Calculated properties

Within transition-state theory with Eckart tunneling on PBE0-D3(BJ)//ωB97X-D3(BJ), the vapor-phase ligand metathesis of W(CH3)3Cl3 with Al(CH3)3 giving W(CH3)4Cl2 and Al(CH3)2Cl (remark: not checked against measurements; overstated, as the saddle lies below the reactants) is found to have a log10(k∞/cm³ molecule⁻¹ s⁻¹) at 100 °C of -12.1, a log10(k∞/cm³ molecule⁻¹ s⁻¹) at 200 °C of -13.0, a log10(k∞/cm³ molecule⁻¹ s⁻¹) at 300 °C of -13.5 and a log10(k∞/cm³ molecule⁻¹ s⁻¹) at 400 °C of -13.8.
Within DD-r²SCAN + one-dimensional multiphonon theory with HSE06 coupling, interstitial O in HfZrO4 (Pc) (net spin 0 μB at charge +2 and 1 μB at charge +1, in a metastable form at charge +1) (remark: one charge is never the lowest (negative U); the carrier changes its orbital on the way; the host also self-traps holes; such values missed their lab check badly, and real capture can be far faster) is found to have a direct MPE hole capture cross section at 300 K (initial charge +1) of 1.9e-18 cm².
Hf on Al's site next to Y on Al's site in wurtzite AlN (P63mc) (charge 0, spin 1/2, about C1 symmetry, nucleus: Al with 4 N at 1.87 to 1.89 Å, 3.18 Å from the atom with the most spin) was studied in r²SCAN on HSE06 geometries, where its ²⁷Al CQ equals 1.66 MHz and its net unpaired spin inside the atomic Voronoi polyhedron equals 0.006 electrons.
The reaction B-N + CH3OH → B-OCH3 + H-N of one molecule with one B-N bond in amorphous SiBCN with 8 at.% H (Si28B24N54C8H10 model) (at one 1.46 Å bond selected for its low-energy transition state, attacked B coordinated to 2 N and 1 C, leaving N to 1 B and 2 Si at 109° and 114° to that bond) was studied in r²SCAN+rVV10 (remark: this method missed its lab check on reaction energies; the glass is a bond-switching model; this glass's gap and easiest reactions may be those of defects; the attacked bond doesn't fully break), where its ΔG_rxn (25 °C, each gas at 1 bar) equals -0.29 eV, its ΔG_rxn (400 °C, each gas at 1 bar) equals 0.39 eV and its ΔG_rxn (900 °C, each gas at 1 bar) equals 1.23 eV.
the reaction cyclo[CCCHCHCH]* → CHCHCHCC* on Al/Cu-terminated η2-CuAl(001) (axes b < c < a) was studied in rev-vdW-DF2 (remark: this method missed its lab check), where its reaction barrier measured from the adsorbed reactant equals 1.81 eV.
the aqueous-phase hydrolysis of the Si-O linkage by water in the Si(OSiH3)(OH)2-OSiH3 cluster representing SiO2 (competing associative path, not the lowest found, 6 extra explicit waters, pure water) was studied in LC-ωPBE-D3(BJ)/SMD//B3LYP-D4 (remark: this method missed its lab check), where its free energy of activation ΔG_act (25 °C, max. rise from reactants or any prior minimum) equals 76.0 kJ mol⁻¹.
An O atom (bonded to 1 Ga and 2 Zn; 3.13 Å from the defect) at an O vacancy (charge 0; the missing O was bonded to 1 Ga and 2 Zn; nearest metals Zn at 1.3 Å, Ga at 1.6 Å, Zn at 2.2 Å, Zn at 3.4 Å and Ga at 3.4 Å) in amorphous Ga-Zn oxide (Ga:Zn = 1:2) was studied in r2SCAN (remark: not checked against measurements; a learned potential made the glass; with the core hole its sign may differ), where its initial-state chemical shift of the O 1s binding energy from its mean in the defect-free film equals -0.26 eV and its defect-induced initial-state shift in the O 1s binding energy of the same atom equals 0.06 eV.
Within a mean-field microkinetic model on RPBE//rev-vdW-DF2 (worse than guessing on published processes), TiSi2 thermal ALD using TiBr4 as the first precursor and Si2H6 as the second, on the Si/Ti-terminated C54-TiSi2(131) substrate (a < b < c) (doses: 10 Pa for 2 s then 100 Pa for 10 s, with 5 s purges) (remark: this model missed its lab check; some by-products' volatility is assumed; saturation is unsure, as dense layers rebuild the surface; self-limited growth) is found to have a net Si GPC at 300 °C of 0.32 atoms/nm² and a net Ti GPC at 300 °C of 0.16 atoms/nm².